First-principles data

Formula; System; Method; Remark; Result
step MoO2Cl2* + H* → MoO2Cl* + HCl* on Mo(110) with a preadsorbed H coverage of 10.7 nm⁻²; in-plane cell area 1.12 nm²; harmonic transition-state theory on RPBE//rev-vdW-DF2; "the layer rearranges into a higher form than its reference, and a lower one may exist; it may split as it lands; only an estimate, as no saddle converged; may be too fast, as any rise to the separated fragments isn't counted"; "log₁₀(k1/s⁻¹), forward step, per site with θ = 1 for each adsorbed reactant, T = 200 °C -2.6; log₁₀(k1/s⁻¹), forward step, per site with θ = 1 for each adsorbed reactant, T = 300 °C 0.7; log₁₀(k1/s⁻¹), forward step, per site with θ = 1 for each adsorbed reactant, T = 400 °C 3.0"
the reaction Ru(cymene)(chd)* → Ru(cyclo[CH2CHCHCHCHCH])(cymene)* + H* on Ru(0001); chd: 1,3-cyclohexadiene, cymene: p-cymene; harmonic transition-state theory on RPBE//rev-vdW-DF2; the reactant is unbound in this method, so this means little; "log10(kf/s⁻¹) at 200 °C 12.5; log10(kf/s⁻¹) at 300 °C 12.7; log10(kf/s⁻¹) at 400 °C 12.8"